Simulation summary

ferroelectric orthorhombic HfO₂, V_O–V_O, charge +1, spin 1/2, on the O site with 3 Hf at a mean 2.10 Å and the O site with 4 Hf at a mean 2.18 Å, about C1 symmetry, nucleus: O with 3 Hf at 2.05 to 2.13 Å, 3.22 Å from the atom with the most spin; DD-PBE0 on HSE06 geometries (remark: the electron may be partly the host's own); isotropic part of the ¹⁷O hyperfine tensor: -7.05 MHz; axial component of the ¹⁷O hyperfine tensor, (A∥ − A_iso)/2: -3.77 MHz; nuclear quadrupole coupling constant of ¹⁷O: 1.21 MHz; ∫(ρ↑ − ρ↓) dV over the atom's Voronoi cell: 0.044 electrons
otherwise unpassivated Si(001)-(2×1), reaction AsH2* → AsH* + H* (decomposition of an adsorbed fragment; the group's H moves to a surface Si atom that is two bonds from its site, and its As atom bonds to a surface Si atom that is two bonds from its site) at the two atoms of one dimer (Si-AsH2 and Si-H), 2.36 nm² cell; rev-vdW-DF2//r2SCAN+rVV10 (remark: r2SCAN+rVV10 missed its lab check on barriers; a bare dimer is flat rather than buckled in some state; a spin crossing wasn't calculated; its electronic state is in doubt); energy barrier of the reverse step: 1.33 eV
stack of 3 WSe₂ monolayers arranged AbA, BcB, CaC from bottom to top, sites lettered from the bottom, anions in capitals, doped by two symmetric gates, carriers at 300 K, atoms held fixed, steps are vacuum above minus below, each extrapolated to the plane midway between the outermost atoms; LDA (remark: the same calculation in r2SCAN+rVV10 missed its lab check); potential step at an electron density of 3×10¹³ cm⁻²: -56.6 mV
amorphous In-Ga-Zn-O (In:Ga:Zn = 2:1:1), O atom (bonded to 3 In and 1 Zn at 2.07 to 2.35 Å), defect-free, quenched sample 5; HSE06 on r2SCAN geometries (remark: such values missed their lab check; a learned potential made the glass); C_Q (e²qQ/h) of ¹⁷O: -3.05 MHz
clean Ru(0001), C atom (in CH3; bonded to 3 H, and to 3 Ru of the surface) of reacted AlHMe2 (split into CH4Al (on Ru) and CH3 (on Ru)), coverage 0.99 per nm²; RPBE ΔSCF on r2SCAN+rVV10 geometries (remark: its lab check passed, but had no case like this; other products may be lower); BE(C 1s) relative to the Fermi edge with single-line experimental calibration: 284.16 eV
bare α-Al2O3(0001), C atom (bonded to 3 H and C; one of 4 alike) of intact adsorbed Zr(NEtMe)4, coverage 0.73 per nm²; r2SCAN on r2SCAN+rVV10 geometries; ground-state Bader charge of C: -0.03 e; Bader charge of C with the core hole (hole charge included): -1.11 e; number of electrons gained by the adsorbate on core-hole formation from Bader analysis, which overestimates the charge transfer: 0.10; CLS_max − CLS_min for C 1s over like atoms (initial state): 0.40 eV
tetragonal Hf₀.₅Zr₀.₅O₂ (P42/nmc) whose cation sites are 6.25% La and 6.25% Sc and whose O sites are 3.12% vacant for charge compensation, stress-free, one quasi-random Hf14Zr14La2Sc2O62 cell; r2SCAN+rVV10 (remark: the tetragonal cell is distorted, and is tetragonal only on average); volumetric mass density: 7.895 g cm⁻³; effective polar-mode frequency: 244 cm^-1
dissociation of HfCl(NH₃)⁺ into HfCl⁺ and NH₃ in the gas phase; ωB97M-V//ωB97X-D3(BJ) (remark: not checked against measurements; spin-contaminated); dissociation energy at 0 K: 2.25 eV
isolated Zn atom dissolved in a-SiOₓ of composition x = 1.75, mean over cells' lowest sites; DD-PBE0 on r2SCAN geometries (remark: not checked against measurements; the glass is a bond-switching model); transition level (2+/0) above Ev: 2.91 eV
an isolated pair of neutral Rb and W atoms, lowest electronic state found, relative to the separate atoms; scalar-relativistic LDA (remark: not checked against measurements; lacks spin-orbit coupling, which matters here); interatomic potential energy U(r) at r = 1.8 Å: 6.994 eV; interatomic potential energy U(r) at r = 2 Å: 2.675 eV; interatomic potential energy U(r) at r = 2.2 Å: 0.585 eV; interatomic potential energy U(r) at r = 2.4 Å: -0.481 eV; interatomic potential energy U(r) at r = 2.6 Å: -1.093 eV; interatomic potential energy U(r) at r = 2.8 Å: -1.434 eV
gas-phase dissociative electron attachment e⁻ + BMe2(CH2tBu) → BMe(CH2tBu) + CH3⁻; ωB97M-V//ωB97X-D3(BJ) (remark: not checked against measurements); thermodynamic threshold energy at 0 K: 4.32 eV
amorphous SiO2 with 4.1 OH per nm², reaction [C4H10O2Si]H* + RuO4 → [C4H10O2Si]ORuO2(OH)* at a full inhibitor layer of butyltrihydroxysilane (bound by Si(nBu)(OH)3 + H* → SiC4H11O2* + H2O; 2.8 per nm²), less one molecule per cell,, 1.45 nm² cell; HSE06-D3(BJ)//r2SCAN+rVV10 (remark: not checked against measurements; an unconfirmed saddle; its electronic state is in doubt; one patch of a glass that a learned potential made; the slab has a lower form); ΔE‡ relative to the separated reactants: 0.42 eV; activation barrier from the adsorbed state: 1.09 eV
wurtzite ZnO, Beᵢ, in the lowest form on its migration path; PBEsol (remark: not checked against measurements); relaxation volume in charge state +2 with the Fermi level at the valence band maximum: 13.0 Å³; Ω_rel for q = +2 with EF at the conduction-band minimum: 16.2 Å³
beta-Si₃N₄ in P6₃/m, Er_Si, charge -1, no free-carrier scattering, 1e20 defects/cm³, 300 K, relaxation-time approximation; PBEsol (partly with r2SCAN force constants) + T-matrix and Boltzmann transport (remark: the same calculation in r2SCAN missed its lab check on dopants that give free carriers; the defect's scattering is probably a little low; this method makes the pure crystal's conductivity far too high); phonon frequency at 50% cumulative lattice thermal conductivity: 5.8 THz; phonon mean free path at 50% cumulative thermal conductivity: 27 nm
gaseous Sb(vinyl)3, name: trivinylantimony; CCSD(T)//ωB97X-D3(BJ) (remark: not checked against measurements); VIE: 8.50 eV; IP_ad (cation rearranges during geometry optimization): 6.81 eV
amorphous In-Ga-Zn oxide (In:Ga:Zn = 5:1:6), O atom (bonded to 1 In and 2 Zn at 2.00 to 2.10 Å), defect-free, quenched sample 2; LAK on r2SCAN geometries (remark: such values missed their lab check; a learned potential made the glass); C_Q (e²qQ/h) of ¹⁷O: 3.12 MHz